Within DD-PBE0 on HSE06 geometries, a substitutional Hf impurity at the Al site complexed with a substitutional N impurity at the O site (HfAl–NO) in theta-Al2O3 (C2/m, no. 12) (charge -1, spin 1/2, on the Al site with 6 O at a mean 1.93 Å and the O site with 4 Al at a mean 1.93 Å, about Cs symmetry, nucleus: Al with 6 O at 1.80 to 1.97 Å, 3.06 Å from the atom with the most spin, mean of 2 alike) is found to have a ²⁷Al quadrupolar coupling constant of -4.92 MHz and a local spin population from Voronoi analysis of 0.009 electrons.
Within PBEsol on HSE06 geometries, a substitutional Au impurity at the Al site (AuAl) in AlN (charge -1, spin 1/2, about C3v symmetry, nucleus: Al with 4 N at 1.89 to 1.91 Å, 4.96 Å from the atom with the most spin) is found to have a ²⁷Al quadrupolar coupling constant of 1.58 MHz and a local spin population from Voronoi analysis of 0.007 electrons.